First-principles data

Within HSE12s, Pt substituting for Rh in ScRhSi3 [Cmmm] (10% Pt) is found to have a density of states within about 0.4 eV of the Fermi level of 0.312 states/eV per atom.